DFT results

[HISS] 4H-SiC (space group P63mc), F on C's site next to interstitial F, on the quasi-cubic site of C, net spin 0 μB at charge +2 and 1 μB at charge +1 (remark: such barriers missed their lab check, and real ones can be far lower): Marcus barrier for electron capture in charge state +2 = 0.72 eV